Simulation summary

Task: estimate the RPBE on rescaled r2SCAN geometries result for a free-standing 2.12 nm diameter [2-1-10] nanowire of hexagonal osmium [P6_3/mmc] (69 atoms per repeat).
Answer: electronic density of states at the Fermi energy, N(E_F) 0.893 states/(eV atom)

Task: estimate the PBEsol on rescaled r2SCAN geometries result for a free-standing 0.66 nm thick (100) film of CoSi [P213] (12 atomic layers, both faces Co/Si-terminated and cut 0.87 Å above the next Co/Si layer, with 5.2 O atoms/nm² adsorbed in an ordered layer on the top face).
Answer: electronic density of states D(E_F) per atom of the conducting material 0.716 states/(eV atom)

Task: estimate the RPBE on rescaled PBEsol geometries result for a free-standing 0.49 nm thick (11-20) film of hexagonal cobalt metal [P6_3/mmc] (4 atomic layers).
Answer: electronic density of states at the Fermi energy, N(E_F) 1.08 states/(eV atom)

Q: What does r2SCAN meta-GGA give for a free-standing 0.67 nm thick (111) film of Ir [Fm-3m] (3 atomic layers, with 7.8 Cl atoms/nm² adsorbed in an ordered layer on the top face)?
A: The electronic density of states D(E_F) per atom of the conducting material is 1.06 states/(eV atom).

Task: estimate the DFT (PBEsol) result for randomly placed Ti atoms on Al sites in tetragonal titanium trialuminide [I4/mmm] (D022 structure, 6.2 per 100 lattice sites, or 8% of the Al sites).
Answer: electronic density of states at the Fermi energy, N(E_F) 0.58 states/(eV atom)

Q: What does PBEsol on rescaled r2SCAN geometries give for a free-standing 0.98 nm diameter [110] nanowire of IrAl [Pm-3m] (24 atoms per repeat, as Al12Ir12)?
A: The electronic density of states at the Fermi energy, N(E_F) is 0.671 states/(eV atom).

Q: What does RPBE on rescaled r2SCAN geometries give for a free-standing 1.22 nm thick (100) film of cubic PtAl [P2_13] (10 atomic layers, both faces Al/Pt-terminated and cut 0.92 Å above the next Al/Pt layer)?
A: The electronic density of states at the Fermi energy, N(E_F) is 0.228 states/(eV atom).

Q: What does r2SCAN on PBEsol geometries give for randomly placed Si vacancies in Ti5Si3 [P63/mcm] (6.2 per 100 lattice sites, or 17% of the Si sites) (remark: run without spin, though such a defect may be magnetic)?
A: The electronic density of states at the Fermi energy, N(E_F) is 0.78 states/(eV atom).

Task: estimate the r2SCAN on PBEsol geometries result for randomly placed Si atoms on Co sites in cubic cobalt disilicide [Fm-3m] (12.1 per 100 lattice sites, or 36% of the Co sites) (remark: a cell changed shape, which a film might not allow).
Answer: electronic density of states at the Fermi energy, N(E_F) 0.26 states/(eV atom)

Task: estimate the LDA on PBEsol geometries result for randomly placed Si vacancies in PtSi [Pnma] (12.0 per 100 lattice sites, or 24% of the Si sites) (remark: the perfect host distorts too; a cell changed shape, which a film might not allow).
Answer: electronic density of states at the Fermi energy, N(E_F) 0.32 states/(eV atom)

Q: What does DFT (PBEsol) give for randomly placed B atoms on N sites in HfN [Fm-3m] (2.9 per 100 lattice sites, or 6% of the N sites)?
A: The electronic density of states at the Fermi energy, N(E_F) is 0.31 states/(eV atom).

Q: What does LDA on PBEsol geometries give for randomly placed Ti atoms on Ta sites in trigonal tantalum heminitride [P-3m1] (3.0 per 100 lattice sites, or 5% of the Ta sites)?
A: The electronic density of states at the Fermi energy, N(E_F) is 0.38 states/(eV atom).